r2SCAN+rVV10 run on clean Mo(110), band of the bend of CH bonded to two C and two Mo (mixed with the C-C stretch of CH bonded to two C and Mo; the highest in wavenumber of 7 such; one mode per cell) at the reacting site before the step C5H5* → C5H4* + H* (earlier: Cp is adsorbed alone), 1.1 nm² per periodic cell finished: share of the named motion in the band = 64 %
r2SCAN+rVV10 run on β-Si3N4(0001) with 6.0 NH2/nm² and 6.0 NH/nm², band of the twist of NH2 bonded to Ru and Si (mixed with the wag of NH2 bonded to Ru and Si; one mode per cell) at the reacting site after the step Ru(chd)(CO)3 → Ru(chd)(CO)2* + CO (chd = 1,3-cyclohexadiene), 1.5 nm² per periodic cell (remark: the product may have lower forms) finished: share of the named motion in the band = 55 %
r2SCAN+rVV10 run on amorphous SiO2 with 4.1 OH/nm², band of the scissor of CH2 bonded to C and N (mixed with the antisymmetric deformation of CH3 bonded to C; antisymmetric deformation of CH3 bonded to N; one mode per cell) at the reacting site before the step (O)2Hf(NEtMe)2* + H2O → (O)2Hf(NEtMe)(OH)* + HNEtMe (earlier: Hf(NEtMe)4 binds at O-H and loses NEtMe as HNEtMe, then the grafted group loses NEtMe as HNEtMe to another O-H), 1.5 nm² per periodic cell (remark: one small patch, and a learned potential made the glass) finished: share of the named motion in the band = 49 %
r2SCAN+rVV10 run on clean Rh(111), band of the bend of CH bonded to two C and Rh (mixed with the in-plane vibration of H bonded to three Rh; the 6th highest in wavenumber of 6 such; 5 modes per cell) at the reacting site before the step C5H5* + H* → CpH (earlier: CpH dissociates at a bond to H), 1.0 nm² per periodic cell finished: share of the named motion in the band = 71 %
r2SCAN+rVV10 run on clean Ir(111), band of the bend of IrH bonded to 9 Ir (mixed with the rock of GeH3 bonded to Ir; the higher in wavenumber of 2 such; one mode per cell) at the reacting site after the step GeH4 → GeH3* + H*, 1.0 nm² per periodic cell (remark: the product may have lower forms) finished: share of the named motion in the band = 51 %
r2SCAN+rVV10 run on amorphous InGaZnO4 with 6.9 OH/nm², band of the rock of CH3 bonded to C (mixed with the C-C stretch of CH3 bonded to C; the lower in wavenumber of 2 such; one mode per cell) at the reacting site before the step O-H* + O-SiH2(NEt2)* → (O)2SiH2* + HNEt2 (earlier: SiH2(NEt2)2 binds at O-H and loses NEt2 as HNEt2), 1.2 nm² per periodic cell (remark: one small patch, and a learned potential made the glass) finished: share of the named motion in the band = 53 %
r2SCAN+rVV10 run on dimerized Si(100) slab (2×1 reconstruction, one terminal H per dimer atom), band of the Si-C stretch of CH bonded to two C and Si (mixed with the motion of the slab's own bonds; one mode per cell) at the reacting site after the step Si-H* + CoCp2 → Si-C5H5* + CoH(C5H5), 1.2 nm² per periodic cell (remark: the product may have lower forms; less sure, as it couples to atoms that were held) finished: share of the named motion in the band = 42 %
r2SCAN+rVV10 run on hydroxylated bixbyite Y2O3(111) slab carrying 3.1 bridge-bonded OH per nm², band of the skeletal bend at Mo bonded to Cl and three O (mixed with the skeletal bend at Y bonded to six O; Y-O stretch of O bonded to Mo and Y; 2 modes per cell) at the reacting site after the step O-H* + MoO2Cl2 → O-MoO2Cl* + HCl, 1.9 nm² per periodic cell (remark: the product may have lower forms) finished: share of the named motion in the band = 47 %
r2SCAN+rVV10 run on (2×2)-O/Ru(0001), 0.25 ML in hcp hollow sites, band of the rock of CH3 bonded to C (mixed with the twist of CH2 bonded to C and two Ru; the 4th highest in wavenumber of 4 such; one mode per cell) at the reacting site after the step ZnEt2 → ZnEt* + Et*, 1.0 nm² per periodic cell (remark: the product may have lower forms) finished: share of the named motion in the band = 56 %
r2SCAN+rVV10 run on 4H-SiC(0001) with 1 ML of H atop the surface Si atoms, band of the torsion of CH3 bonded to N (mixed with the skeletal bend at Hf bonded to three N and Si; rock of CH3 bonded to N; 4 modes per cell) at the reacting site after the step Si-H* + Hf(NMe2)4 → Si-Hf(NMe2)3* + HNMe2, 1.0 nm² per periodic cell (remark: the product may have lower forms) finished: share of the named motion in the band = 52 %
r2SCAN+rVV10 run on hydroxylated hexagonal La2O3(0001) with 10.0 × 10¹⁴ OH per cm², band of the antisymmetric La-O stretch of OH bonded to three La (mixed with the bend of OH bonded to three La; one mode per cell) at the reacting site before the step O-H* + SiMe3(NMe2) → O-SiMe3* + HNMe2, 1.2 nm² per periodic cell (remark: one of several forms of this termination; less sure, as it couples to atoms that were held) finished: share of the named motion in the band = 68 %
r2SCAN+rVV10 run on OH-covered monoclinic HfO2(-111) (2.3 terminal OH nm⁻², 2.3 bridging OH nm⁻²), band of the bend of OH bonded to Hf and Ru (mixed with the antisymmetric Ru-C stretch of CH bonded to two C and Ru; the lower in wavenumber of 2 such; one mode per cell) at the reacting site after the step O-H* + Ru(EtCp)(dmpd) → O-Ru(EtCp)* + Hdmpd (dmpd = 2,4-dimethylpentadienyl), 1.3 nm² per periodic cell (remark: the product may have lower forms) finished: share of the named motion in the band = 21 %